When the reaction Ru(tmm)(CO)3 → Ru(tmm)(CO)2* + CO (Ru(tmm)(CO)3 = tricarbonyl(trimethylenemethane)ruthenium) at a full inhibitor layer of 1,3-diisopropylimidazol-2-ylidene (bound by IiPr + H* → C9H17N2*; 0.7 per nm²) on methylated amorphous SiO2 with 2.8 × 10¹⁴ Si-CH3/cm² and 1.4 × 10¹⁴ OH/cm² (SiOCH model) (in-plane cell area 1.45 nm²) is calculated with HSE06-D3(BJ)//r²SCAN+rVV10 (remark: not checked against measurements; from a constrained structure, not a true saddle; one patch of a glass that a learned potential made; the slab may have a lower form), the TS energy relative to separated reactants is 2.19 eV, the activation barrier from the adsorbed state is 2.82 eV and the change in transition-state energy due to the inhibitor (inhibited − uninhibited, most favorable site on each) is 1.04 eV. When the reaction O-H* + HfCl4 → O-HfCl3* + HCl at a full inhibitor layer of (dimethylamino)trimethylsilane (bound by SiMe3(NMe2) + H* → SiC3H9* + C2H7N; 3.1 per nm²), less one molecule per cell, on surface-hydroxylated (-111)-oriented monoclinic HfO2 carrying 2.3 terminally bound and 2.3 bridged OH per nm² (in-plane cell area 1.31 nm²) is calculated with ωB97M-V//r²SCAN+rVV10 (remark: not checked against measurements; from a constrained structure, not a true saddle; the reference layer relaxed to a lower form), the TS energy relative to separated reactants is -1.20 eV, the activation barrier from the adsorbed state is 1.55 eV and the change in transition-state energy due to the inhibitor (inhibited − uninhibited, most favorable site on each) is 1.40 eV. When the reaction [C6H5N]H* + Mo(NtBu)2(NMe2)2 → [C6H5N]Mo(NtBu)2(NMe2)* + HNMe2 (Mo(NtBu)2(NMe2)2 = bis(tert-butylimido)bis(dimethylamido)molybdenum) at a full inhibitor layer of aniline (bound by aniline → C6H6N* + ½ H2; 2.7 per nm²), less one molecule per cell, on bare W(110) (1.48 nm² cell) is calculated with r²SCAN+rVV10 (remark: not checked against measurements), the TS energy relative to separated reactants is -0.41 eV, the activation barrier from the adsorbed state is 0.84 eV, the ΔEr for forming the adsorbed products from the non-interacting reactants is -1.04 eV and the ΔE_rxn (separated reactants → separated products) is -1.65 eV. When the reaction [C3H3N2]* + Ru(tmm)(CO)3 → [C3H3N2]Ru(tmm)(CO)2* + CO (Ru(tmm)(CO)3 = tricarbonyl(trimethylenemethane)ruthenium) at a full inhibitor layer of imidazole (bound by imidazole → C3H3N2* + ½ H2; 6.1 per nm²) on bare Cu(111) (1.48 nm² cell) is calculated with optB88-vdW//r²SCAN+rVV10 (remark: not checked against measurements; from a constrained structure, not a true saddle), the TS energy relative to separated reactants is 2.38 eV and the activation barrier from the adsorbed state is 2.94 eV. When the reaction [C3H5O]* + Ru(tmm)(CO)3 → [C3H5O]Ru(tmm)(CO)2* + CO (Ru(tmm)(CO)3 = tricarbonyl(trimethylenemethane)ruthenium) at a full inhibitor layer of acetone (bound by acetone → C3H5O* + ½ H2; 3.4 per nm²) on TiN(100) (clean surface) (in-plane cell area 1.78 nm²) is calculated with rev-vdW-DF2//r²SCAN+rVV10 (remark: not checked against measurements; a higher saddle may lie on the way; from a constrained structure, not a true saddle; the constraint may raise the top; the true top may be higher), the TS energy relative to separated reactants is 2.46 eV. We ran rev-vdW-DF2//r²SCAN+rVV10 on the reaction Ru(tmm)(CO)3 → Ru(tmm)(CO)2* + CO* (Ru(tmm)(CO)3 = tricarbonyl(trimethylenemethane)ruthenium) at a full inhibitor layer of p-toluidine (bound by toluidine → C7H8N* + ½ H2; 1.9 per nm²) on clean Ru(0001) surface (in-plane cell area 1.57 nm²) (remark: not checked against measurements; from a constrained structure, not a true saddle; the inhibitors move aside, over an unknown barrier; the top may be a constrained point on the way into the layer) and found that its TS energy relative to separated reactants is 0.75 eV and its change in transition-state energy due to the inhibitor (inhibited − uninhibited, most favorable site on each) is 4.09 eV.